Simulation summary

According to r2SCAN+rVV10, K2TlCeS4 [P2/m] has an avg. Bader charge (K) of 0.80 e, an avg. Bader charge (Tl) of 0.95 e, an avg. Bader charge (Ce) of 1.94 e and an avg. Bader charge (S) of -1.12 e.